Calculated properties

We ran PBEsol on the tungsten gallium nitride W3GaN in Pm-3m, No. 221 (ε_[001] = -3.6%, uniaxial) and found that its average volume per atom is 13.3 Å3/atom.